Computed values

| Compound | Space group | Case | Theory | Remark | Defect formation energy [eV] |
|---|---|---|---|---|---|
| Al7GaP4As4 | #25 | neutral As_P (next to 4 Al), 32-atom host supercell, chemical potentials taken from the elemental phases | PBE | - | 0.3 |
| Ag2S | Cmcm | neutral Ag-on-S antisite, under -1% of biaxial strain in the (001) plane, 24-atom cell, S-rich | PBEsol | - | 1.3 |
| tantalum pentoxide | #65 | neutral V_O (site 2 of 3), Ta-rich environment, 28 atoms per supercell | PBEsol | - | 1.9 |
| In3Al2GaN6 | #8 | neutral Al_In (site 1 of 2), 36-atom host supercell, chemical potentials taken from the elemental phases | r2SCAN | doubtful: it includes the strain energy of another functional's geometry | -3.3 |
| Al5P2As3 | #44 | neutral P_As (site 1 of 2), 30-atom host supercell, chemical potentials taken from the elemental phases | MACE-MPA-0 (machine-learned potential) | - | -0.3 |
| Ti5Ge3 | #193 | neutral Ge_Ti (8-fold site), Ti-rich environment, 32 atoms per supercell | PET-OMAD-S (machine-learned potential) | - | 3.9 |
| GaAlNP | R3m | neutral P vacancy, 28-atom cell, from the pure elements | MACE-MPA-0 (machine-learned potential) | - | 1.9 |
| GaIn5N6 | #156 | neutral V_N (site 6 of 6), 36-atom host supercell, chemical potentials taken from the elemental phases | PET-OMat-S (machine-learned potential) | - | 1.6 |
| SrSc2HfGe2 | #107 | neutral V_Ge (9-fold site), 30-atom host supercell, chemical potentials taken from the elemental phases | r2SCAN | doubtful: it includes the strain energy of another functional's geometry | 2.8 |
| W3MoSe4Te4 | #6 | neutral V_Te (site 1 of 4), 24-atom host supercell, chemical potentials taken from the elemental phases | rev-vdW-DF2 | - | 2.6 |
| MoCr3B4 | Amm2 | neutral Cr vacancy (site 1 of 2), 24-atom cell, from the pure elements | LDA | doubtful: it includes the strain energy of another functional's geometry | 2.7 |
| GaF3 | R-3c | neutral Cu interstitial, 32-atom cell, Ga-rich | r2SCAN | doubtful: it includes the strain energy of another functional's geometry | 3.5 |
| wurtzite magnesium telluride | - | neutral Mg_i, Te-rich environment, 36 atoms per supercell | MACE-MPA-0 (machine-learned potential) | - | 3.3 |
| InGaSe2 | - | neutral In_Ga in a sheet, 48-atom host supercell, chemical potentials taken from the elemental phases | r2SCAN+D3(BJ)-ATM | doubtful: it includes the strain energy of another functional's geometry | 0.0 |
| Zr3NbC4 | #166 | neutral V_Nb, 32-atom host supercell, chemical potentials taken from the elemental phases | PET-OMAD-S (machine-learned potential) | - | 7.9 |
| rock-salt SnTe | Fm-3m | neutral Li interstitial, 32-atom cell, Sn-rich | PET-MAD-S 1.6 (machine-learned potential) | - | -0.8 |
| Ge3Si2 | #8 | neutral V_Si (site 3 of 4), Si-rich environment, 30 atoms per supercell | MACE-MPA-0 (machine-learned potential) | - | 2.6 |
| InGa3N4 | #186 | neutral Ga_In, 48-atom host supercell, chemical potentials taken from the elemental phases | PET-OMat-S (machine-learned potential) | - | -1.1 |
| thallium iodide | #139 | neutral V_I, I-rich chemical potentials, 32 atoms per supercell, biaxial ε_∥ = +1% in (001) | LDA | doubtful: it includes the strain energy of another functional's geometry | 3.2 |
| La2NCl3 | #72 | neutral Cl_N, 24-atom host supercell, chemical potentials taken from the elemental phases | PBEsol | - | 2.2 |
| YSc5N6 | #12 | neutral V_N (next to 5 Sc and 1 Y), 36-atom host supercell, chemical potentials taken from the elemental phases | PET-OMAD-S (machine-learned potential) | - | 3.7 |
| TiWAl6 | #65 | neutral V_Ti, 32-atom host supercell, chemical potentials taken from the elemental phases | optB88-vdW | doubtful: it includes the strain energy of another functional's geometry | 2.0 |
| orthorhombic MgSiN2 | Pna21 | neutral Mg vacancy, 32-atom cell, from the pure elements | PBEsol | doubtful: it includes the strain energy of another functional's geometry | 6.4 |
| ZnSnN2 | R3m | neutral Sn vacancy, 28-atom cell, from the pure elements | RPBE | doubtful: it includes the strain energy of another functional's geometry | 4.5 |